{"formula": "*SiH3N(CH3)2 decomposition to *N(CH3)2 + *SiH3 over the Si-terminated (10-12) facet of TaSi2 already covered by 17.7 Ta adatoms per nm²", "case": "surface cell area 1.53 nm²", "xc": "RPBE//rev-vdW-DF2", "remark": "an adsorbed state may be short-lived; it may split as it lands; the layer has a lower arrangement that the search missed; further bonds break past the saddle", "reaction barrier measured from the adsorbed reactant [eV]": 0.25}
{"formula": "chlorinated α-Al2O3(0001), with 5.1 terminal Cl and 5.1 bridging OH per nm²", "case": "reaction O-H* + HfCl4 → O-HfCl3* + HCl (first ligand exchange), 1.37 nm² cell", "xc": "HSE06-D3(BJ)//r²SCAN+rVV10", "calculated electronic gap of the thin slab model with its surface states prior to the reaction step [eV]": 6.88, "ε_HOMO of the starting slab relative to the vacuum level [eV]": -9.46, "slab LUMO energy relative to vacuum before the reaction step [eV]": -2.58, "calculated E_LUMO − E_HOMO of the thin slab after the step (surface states counted, any volatile product removed) [eV]": 4.97, "position of the slab's highest filled level on the vacuum scale following the reaction and release of any volatile product [eV]": -8.57, "lowest unoccupied energy level of the product slab with respect to vacuum, without any gaseous by-product [eV]": -3.59}
{"formula": "cluster of 6 Ta atoms on Pt(111)", "case": "most favorable stacked or standing-up configuration", "xc": "r²SCAN+rVV10", "remark": "the program warned about an electronic state", "minimum Ta–Ta distance within the cluster [Å]": 2.61, "distance to the nearest surface Pt atom [Å]": 2.45, "cluster net charge from Bader analysis [e]": 4.44, "net Hirshfeld spin moment of the cluster [Bohr magnetons]": 0.0, "adhesion energy relative to the free cluster frozen in its supported geometry (positive = bound) [eV]": 24.92}
{"formula": "clean (111) surface of aluminum", "case": "surface Al atom (bonded to 9 Al, and to W of the adsorbate; 0.1 Å below the adsorbate-free surface's top heavy atom) beside intact adsorbed WCl5, at a coverage of 0.91/nm²", "xc": "r²SCAN ΔSCF on r²SCAN+rVV10 geometries", "remark": "its lab check passed, but had no case like this; may be in another magnetic state", "Al 2p3/2 binding energy (referenced to the Fermi level, calibrated to one measured line) [eV]": 71.95, "XPS chemical shift of Al 2p3/2 from the substrate component [eV]": -0.70, "Al 2p3/2 initial-state shift vs. the substrate line [eV]": -0.50, "final-state contribution to the Al 2p3/2 core-level shift relative to the substrate peak [eV]": -0.20}
{"formula": "a-GaZnO (Ga:Zn = 1:2)", "case": "Zn atom (bonded to 3 O and 2 H; to 4 O without the defect; 1.70 Å from the defect) at an O vacancy holding two H (charge 0; as two H on metals; the missing O was bonded to 2 Ga and 1 Zn; nearest metals Zn at 1.7 Å, Ga at 2.3 Å, Ga at 2.3 Å, Zn at 3.4 Å and Ga at 3.4 Å)", "xc": "HSE06 on r²SCAN geometries", "remark": "such values missed their lab check; a learned potential made the glass", "⁶⁷Zn quadrupole coupling C_Q (eQV_zz/h) [MHz]": 12.3}
{"formula": "bond-breaking step CH3CH2OH* → CH2CH2OH* + hydrogen adatom on molybdenum (110) with a preadsorbed N(CH3)2 density of 4.5 nm⁻²", "case": "surface cell area 1.12 nm²", "xc": "RPBE//rev-vdW-DF2", "remark": "the layer rearranges into a higher form than its reference, and a lower one may exist; the reactant is unbound in this method, so this means little", "reaction barrier measured from the adsorbed reactant [eV]": 1.21}
{"formula": "monoclinic hafnium(IV) oxide", "case": "Ba_Hf–N_O pair, ground-state structure at each charge state q", "xc": "DD-r²SCAN", "remark": "the supercell may bias an open shell's anisotropy; not checked against measurements", "minimum principal component of the elastic dipole tensor, charge state +2, Fermi level at the valence band maximum (positive for expansion) [eV]": 11.8, "middle principal elastic dipole moment at charge +2, Fermi level at VBM (sign convention: positive expands the crystal) [eV]": 23.4, "largest principal elastic dipole component, q = +2, Fermi level referenced to and set at the VBM (positive sign for lattice dilation) [eV]": 31.7}
{"formula": "clean rutile TiO2(110) slab", "case": "ordered monolayer of the phosphonic acid C18H39O3P (R-PO(OH)2 → RPO3H* + H*, R = octadecyl, H* on a surface anion), 2-molecule cell, 5.23 molecules/nm²", "xc": "r²SCAN+rVV10 on rev-vdW-DF2 geometries", "remark": "this kind of calculation missed its lab check; sensitive to the slab's thickness; such changes were mostly too negative; not every molecule is bonded to the surface; protons moved, so the layer isn't quite the equation's product", "work function shift ΔΦ on coating (vacuum-level step, excluding band bending) [eV]": -1.60}
{"formula": "amorphous InGaZnO4 with 6.9 OH per nm²", "case": "band of the Ga-O stretch of O bonded to Ga and Mo (mixed with the Mo-O stretch of O bonded to Ga and Mo; one mode per cell) at the reacting site after the step O-H* + MoO2Cl2 → O-MoO2Cl* + HCl, 1.2 nm² cell", "xc": "DFT-PBEsol", "remark": "not checked against measurements; one small patch, and a learned potential made the glass; the product may have lower forms; less sure, as it couples to atoms that were held; rough, from few k-points", "sum of the two in-plane components of the infrared intensity per cell [km/mol]": 5.3}
{"formula": "interstitial O near the interface of amorphous ZrO2 on amorphous Al2O3", "case": "4.9 Å into the amorphous Al2O3 from interface 1, bonded to 2 Al + 1 O at charge +2, bonded to 4 Al at charge -2", "xc": "DFT-HSE06", "remark": "one site in one model; includes a wider rearrangement of the stack; this method missed its lab check; includes rebonding", "mass-weighted atomic displacement on charge capture or emission, ΔQ (0/-2) [amu^½ Å]": 22.2}
{"formula": "cubic diamond (carbon)", "case": "Be_C–Sn_C pair, q = +1, S = 1/2, approximate Cs symmetry", "xc": "PBEsol on HSE06 geometries", "summed spin population Σρ(Be) [electrons]": 0.02, "summed spin population Σρ(C) [electrons]": 0.95, "summed spin population Σρ(Sn) [electrons]": 0.03}
{"formula": "clean (0001) surface of ruthenium", "case": "band of the Ru-Ti stretch of Ti bonded to three Cl and Ru (mixed with the Ti-Cl stretch of Cl bonded to two Ru and Ti; one mode per cell) at the reacting site after the step TiCl4 → TiCl3* + Cl*, cell area 1.0 nm²", "xc": "DFT-PBEsol", "remark": "the product may have lower forms", "avg. bond length (stretching bonds) [Å]": 2.184}
{"formula": "amorphous ZrSiO4", "case": "reaction Zr-O + NH3 → Zr-NH2 + H-O of one molecule with one Zr-O bond, at one 1.98 Å bond picked for a low transition state, with the attacked Zr bonded to 6 O, and the leaving O to 2 Zr at an angle of 103° to the bond, before the molecule comes", "xc": "r²SCAN+rVV10", "remark": "a learned potential made the glass", "Bader charge on Zr at the site of attack [e]": 2.68, "atoms-in-molecules (AIM) net charge of the leaving oxygen [e]": -1.16}
{"formula": "the reaction SiCl2F* → SiCl2* + F* on Si-terminated HfSi(210) (axes b < c < a)", "xc": "r²SCAN+rVV10//rev-vdW-DF2", "remark": "not checked against measurements", "ΔE_rxn (species adsorbed separately) [eV]": 0.09}
{"formula": "bare Si0.5Ge0.5(100), with buckled dimers (p(2×2))", "case": "C atom (in C2H5; bonded to 3 H and C) of reacted ZnEt2 (split into C2H5Zn (on Ge) and C2H5 (on Si)), coverage 0.82 per nm²", "xc": "HSE06 ΔSCF on r²SCAN+rVV10 geometries", "remark": "not checked against measurements; one random arrangement of the alloy; other products may be lower", "ΔEB(C 1s) versus C bonded to 3 H and C in ZnEt2 vapour [eV]": -0.99}
{"formula": "V_S + Cl near the interface of amorphous SiO2 on single-layer MoS2", "case": "1.5 Å from interface 1 in monolayer MoS2", "xc": "HISS", "remark": "one site in one model; a nearby site is lower; a lower state of another sort isn't counted; includes a wider rearrangement of the stack; not checked against measurements", "atomic Cl binding energy (positive if bound), EF at the CBM of single-layer MoS2 [eV]": 2.42}
{"formula": "diamond cubic Si", "sg": "Fd-3m", "case": "In on Si's site next to interstitial Ni, net spin 0 μB at charge +1 and 1 μB at charge 0", "xc": "HISS", "remark": "a lower electronic state was found; such values missed their lab check", "reorganisation energy λ for q = +1, starting at the q = 0 equilibrium geometry [eV]": 0.17, "SHR in charge state +1, from the geometry of charge state 0": 7.1, "effective vibrational quantum ħΩ at charge +1 along the generalized coordinate Q between charge states +1 and 0 [meV]": 23, "reorganisation energy λ for q = 0, starting at the q = +1 equilibrium geometry [eV]": 0.16, "SHR in charge state 0, from the geometry of charge state +1": 6.9, "effective vibrational quantum ħΩ at charge 0 along the generalized coordinate Q between charge states +1 and 0 [meV]": 23}
{"formula": "product adduct of the vapor-phase abstraction step Nb(CH3O)5 + NH2 → Nb(CH3O)4(HCHO) + NH3", "case": "S = 1/2", "xc": "r²SCAN-D4//ωB97X-D3(BJ)", "remark": "not checked against measurements", "ΔH(298 K) relative to separated reactants [kJ mol⁻¹]": -127.6}
{"formula": "amorphous Ga2O3", "case": "O atom (of a hydroxyl; neighbours Ga at 2.05 Å (which has 6 O), Ga at 2.12 Å (5 O), Ga at 2.19 Å (5 O); H at 0.979 Å; 0.98 Å from the defect) at interstitial H (charge +1; as a hydroxyl; nearest metals Ga at 2.5 Å, Ga at 2.5 Å, Ga at 2.6 Å, Ga at 2.8 Å and Ga at 2.8 Å), 1 eV broadening, energy scale calibrated to ZnO's measured peak", "xc": "r²SCAN with half a core hole", "remark": "not checked against measurements; a learned potential made the glass", "X-ray absorption cross-section σ at O K-edge peak 1 of 2 [Mb]": 1.18, "O K-edge absorption cross section at the 2nd of 2 peaks [Mb]": 1.58}
{"formula": "adsorbed O2 on a bare monoclinic ZrO2 (001) surface", "case": "molecular adsorbate, areal density 0.93 nm⁻²", "xc": "rev-vdW-DF2//r²SCAN+rVV10", "remark": "not checked against measurements; the surface is metastable, as it has a lower form", "adsorption energy (negative if bound) [eV]": -0.20}
{"formula": "sinoite (disilicon dinitride oxide)", "case": "P_Si–P_Si pair, charge 0, C1 symmetry, local vibrational mode: the 2nd highest of 2, mostly of atoms other than the defect's P, in a phonon gap", "xc": "DFT-r2SCAN", "remark": "its lab check passed, but had no case like this", "ν_harm [1/cm]": 865}
{"formula": "amorphous oxide with a metal composition of In:Ga:Zn = 2:3:1", "case": "O atom (bonded to 1 In and 2 Ga; 3.03 Å from the defect) at interstitial H (charge -1; as H on metal; nearest metals Zn at 1.6 Å, Zn at 1.8 Å, In at 2.6 Å, Ga at 3.1 Å and Ga at 3.4 Å)", "xc": "DFT-r2SCAN", "remark": "not checked against measurements; a learned potential made the glass; usually not the lowest form at this charge; includes a lasting rearrangement of the glass; without the cell's charged background, about 0.2 eV higher per unit of positive charge; with the core hole its sign may differ", "initial-state O 1s binding energy relative to the average for oxygen in the defect-free film [eV]": 0.05, "change in the atom's initial-state O 1s binding energy on introducing the defect [eV]": -0.01}
{"formula": "Cl diffusing along a symmetric Σ5 (310)[001] tilt boundary in BCC tungsten", "xc": "RPBE", "remark": "the same calculation in r2SCAN missed its lab check", "[001] diffusion activation energy, migration plus any defect formation [eV]": 1.25, "[1-30] diffusion activation energy, migration plus any defect formation [eV]": 1.25, "activation energy in the easiest direction minus the bulk value [eV]": -2.63, "Ea,gb(min) − Ea,bulk + ΔE_seg [eV]": -4.49}
{"formula": "formation of solid MoSi2 from MoO2Cl2(g), 5 Si2Cl6(g) and 2 H2(g) with release of 8 SiCl4(g) and 2 H2O(g)", "xc": "r²SCAN+rVV10//rev-vdW-DF2", "remark": "this method missed its lab check, putting depositions too far uphill", "reaction energy (electronic) [eV]": -3.52, "Gibbs free energy change at 200 °C for gaseous reactants and products each at 1 bar [eV]": -4.19, "Gibbs free energy change at 300 °C for gaseous reactants and products each at 1 bar [eV]": -4.37, "Gibbs free energy change at 400 °C for gaseous reactants and products each at 1 bar [eV]": -4.53}
{"formula": "3C-SiC (F-43m) with Pb on 1.56% of the Si sites (7.6×10²⁰ cm⁻³)", "case": "periodic array of neutral dopants, at the undoped r2SCAN lattice, no spin-orbit coupling", "xc": "HSE06 on r²SCAN geometries", "remark": "not checked against measurements", "ΔE_VBM (doped minus undoped, host cores aligned) [eV]": 0.043, "spectral weight PKm(k) of the valence band edge state [%]": 86, "Pb share of the VB edge [%]": 3.7, "shift of the conduction band minimum on doping, referenced to the host atomic cores [eV]": 0.027, "conduction-band-edge spectral weight after doping [%]": 98, "lead character of the conduction band edge [%]": 1.5}
{"formula": "a-InZnO (In:Zn = 1:2)", "case": "O atom (bonded to 1 In and 3 Zn; to 4 Zn without the defect; 2.26 Å from the defect) at an O vacancy (charge +2; the missing O was bonded to 2 In and 1 Zn; nearest metals In at 2.1 Å, Zn at 2.2 Å, In at 2.3 Å, Zn at 2.6 Å and Zn at 3.2 Å)", "xc": "HSE06 on r²SCAN geometries", "remark": "such values missed their lab check; a learned potential made the glass", "¹⁷O NMR quadrupolar coupling parameter C_Q [MHz]": -2.36}
{"formula": "LiF(100)", "case": "ligand transfer F* + B(NMe2)3 → NMe2* + BF(NMe2)2, which hands NMe2 to a top Li atom (originally bonded to 5 F), 1.18 nm² surface cell", "xc": "HSE06-D3(BJ)//r²SCAN+rVV10", "remark": "r2SCAN+rVV10 missed its lab check on barriers; a lower path may exist; a surface atom is also pulled from its site; the saddle may be that of another motion", "E(TS) − E(adsorbed state) [eV]": 2.98, "transition state energy with respect to the separated reactants [eV]": 2.15, "Ea,rev (from the adsorbed products) [eV]": 0.15}
{"formula": "aqueous cleavage of the Si-Sb bond of SiH2(OH)-SbH2 (a cluster model of antimony-doped silicon) by HF2⁻ with NH4⁺", "case": "3 additional explicit water molecules, 1 M preassociated etchant, associative pathway", "xc": "r²SCAN-D4/SMD//B3LYP-D4", "remark": "this method missed its lab check; the change with temperature is unreliable", "base-10 logarithm of the per-bond Eyring rate in s⁻¹ at 80 °C and a pre-associated etchant concentration of 1 mol L⁻¹": 4.6}
{"formula": "reaction SiH3Cl* → SiH3* + Cl* on Si-terminated IrSi(011) (axes b < a < c) precovered with 2.5 CH2CHCH2 per nm²", "case": "surface cell area 1.57 nm²", "xc": "rev-vdW-DF2", "remark": "this method missed its lab check on clean surfaces' barriers; the saddle has no imaginary mode on a rigid slab; the layer rearranges into a higher form than its reference, and a lower one may exist; the saddle is mainly another motion than the bond's breaking; further bonds break past the saddle", "reaction barrier measured from the adsorbed reactant [eV]": 0.61, "ETS − E(separately adsorbed products) [eV]": 2.10, "saddle-point energy with respect to the gaseous reactant [eV]": 0.30}
{"formula": "wurtzite gallium mononitride", "case": "B_Ga–Li_Ga pair, total magnetic moment 1 μB for q = +1 and 0 μB for q = 0, metastable configuration at q = +1", "xc": "DD-r²SCAN", "remark": "the same atoms are lower as another defect; such values missed their lab check", "photon energy of vertical emission on electron capture at charge +1, if radiative [eV]": 2.30, "vertical optical ionization energy, hole to the valence band, initial charge state +1 [eV]": 1.40}
{"formula": "substitutional Ga on the Ta site in amorphous Cu50Ta50", "case": "mean across local environments, one per site", "xc": "DFT-r2SCAN", "remark": "not checked against measurements; a learned potential made the glass; only 2 sites gave a value; sites were chosen for an easy hop of the host's atom", "solute–vacancy binding energy for an adjacent Ta vacancy (positive = attraction) [eV]": -0.08, "migration barrier into a neighboring Ta vacancy [eV]": 0.26}
{"formula": "gas-phase dissociation Co(SiH3)(CO)3⁺ (rearranged) → Co(SiH3)(CO)2 + CO⁺", "xc": "ωB97M-V//ωB97X-D3(BJ)", "remark": "not checked against measurements; unsure, as CCSD(T) disagrees; the double hybrid and the other functionals disagree; a ground state's spin is unsure", "energy change on dissociation at 0 K [eV]": 8.23}